First-principles data

The (100) face of orthorhombic GaSbTe (Pnma, no. 62) was studied in r2SCAN+rVV10, where its E_surf equals 0.52 J/m^2.
orthorhombic K2SeS2 (Cmc2_1, no. 36) was studied in r2SCAN+rVV10, where its atomic volume equals 27.1 Å³ per atom.
hexagonal ScOs3B2 (P6/mmm, no. 191) was studied in r²SCAN, where its density equals 13.76 g/cc, its E_hull (compound itself excluded from the hull) equals 153 meV/atom, its cohesive energy equals 7.13 eV/atom and its electronic DOS g(EF) equals 0.45 per eV per atom.
hexagonal Zr5Sn3Si (P6_3/mcm, no. 193) was studied in r2SCAN+rVV10, where its rigidity modulus equals 82 GPa and its elastic modulus (E) equals 201 GPa.
monoclinic AgCdTe4 (P2_1/c, no. 14) was studied in r2SCAN, with independent particles, where its film extinction coefficient at 193 nm equals 2.19 and its thin-film refractive index (n) at λ = 193 nm equals 1.65.
Within r²SCAN, the (001) face of orthorhombic Y3ZnN (Pnma, no. 62) is found to have an E_surf of 1.38 J/m^2.
Within r2SCAN+U, hexagonal Mn2Sn3O8 (P6_3mc, no. 186) is found to have a density of 5.92 g/cc and an E_hull (compound itself excluded from the hull) of 52 meV/atom.
Within r²SCAN, the (10-10) face of hexagonal Zr6NiGa2 (P-62m, no. 189) is found to have an E_surf of 1.88 J/m^2.
The (001) face of orthorhombic SrMgIn2 (Pnma, no. 62) was studied in r2SCAN+rVV10, where its E_surf equals 0.81 J/m^2.
Within r²SCAN, W (Im-3m) is found to have an enthalpy of formation of 0.00 eV/atom.
CePd5Al2 (I4/mmm) was studied in r2SCAN+rVV10, where its density equals 9.42 g/cc, its E_hull (compound itself excluded from the hull) equals -11 meV/atom, its cohesive energy equals 5.14 eV/atom and its electronic DOS g(EF) equals 0.54 per eV per atom.
Within r²SCAN, orthorhombic MgZr2N3 (Pnma, no. 62) is found to have an energy width ΔE of the transparent range above the lowest plasmon resonance of 0.82 eV, a width of the hyperbolic energy window of 0.00 eV, a C*ab of 39, a lightness in CIE L*a*b* colour space of 47, an a* of 39 and a b* component in CIE L*a*b* color space of 0.0.
tetragonal Y2Cr2O7 (I4_1/a, no. 88) was studied in r2SCAN+U, with HSE06's ε∞, where its maximum zone-center phonon frequency with LO-TO splitting equals 748 cm^-1 and its maximum principal refractive index n_max equals 2.43.
Within r2SCAN+U, thortveitite-type Mn2V2O7 is found to have a lowest optic-mode frequency ω_opt,min of 49 cm^-1.
rhombohedral Sc2SnP (R-3m, no. 166) was studied in r²SCAN, where its rigidity modulus equals 43 GPa and its elastic modulus (E) equals 109 GPa.
Within r²SCAN, the (010) face of orthorhombic Ba4GaTaO8 (Cmmm, no. 65) is found to have an E_surf of 0.49 J/m^2.
Within HSE, AlSiCN (P3m1) is found to have a lattice contribution to the a-axis thermal conductivity at room temperature (HSE06 + BTE) of 350.25 W/(m·K), a κ_lat along the b axis at room temperature from the phonon Boltzmann equation in HSE06 of 350.25 W/(m·K), a lattice part of the thermal conductivity parallel to c at room temperature (Boltzmann transport theory, HSE06 hybrid DFT) of 240.47 W/(m·K), a Λ at κ_cum/κL = 0.5 (HSE06 phonon BTE, 300 K) of 495.1 nm, an average lattice thermal conductivity without isotope scattering at room temperature from the Boltzmann transport equation using HSE06 of 321.91 W/(m·K) and a four-phonon scattering fraction for heat-carrying phonons at room temperature (BTE, HSE06) of 1.6 %.
Within HSE, inverse spinel Zn2SnO4 (Imma, no. 74) is found to have a computed smallest valence-to-conduction band separation at the same k-point of 2.84 eV and a computed band gap including spin-orbit coupling of 2.84 eV.
Within r2SCAN+U, orthorhombic Zn2CoV2O8 (Cmce, no. 64) (remark: without LO-TO splitting) is found to have an ω_max(Γ) of 890 cm^-1.
rhombohedral CdInPS (R3m, no. 160) was studied in HSE, where its net magnetization equals 0.00 Bohr magnetons per atom.
Within Boltzmann equation in r2SCAN, with Li's mass set to 1, monoclinic Li2Ga7 (Cm, no. 8) (temperature: 300, mass of: Li, mass: 1.0) is found to have a coherence fraction κC/(κP + κC) at room temperature from r2SCAN BTE calculations with one element's mass modified of 14.59 %, a relative weight of four-phonon processes in the scattering of heat-conducting phonons at room temperature after changing the mass of one atomic species (r2SCAN Boltzmann transport) of 23.6 %, a phonon mean free path at 50% cumulative lattice thermal conductivity at room temperature (BTE, r2SCAN, one element's mass changed) of 54.8 nm, a κL along a at room temperature (BTE, r2SCAN, one element's mass modified) of 1.49 W/(m·K), a κL along b at room temperature (r2SCAN, phonon BTE, modified mass for one element) of 1.79 W/(m·K) and a lattice thermal conductivity along the c axis at room temperature (BTE, r2SCAN, one element's mass modified) of 1.43 W/(m·K).
monoclinic NOCl (P2_1/c, no. 14) was studied in rev-vdW-DF2, where its density equals 1.89 g/cc and its E_hull (compound itself excluded from the hull) equals 118 meV/atom.
orthorhombic RbPO3 (Pnma, no. 62) was studied in G₀W₀@r2SCAN, where its computed G0W0 direct quasiparticle gap equals 8.71 eV.
Within DD-r2SCANH with spin-orbit coupling, tetragonal CuAlTe2 (I-42d, no. 122) is found to have a DD-r²SCANH direct–fundamental gap difference Eg,dir − Eg of 0.02 eV.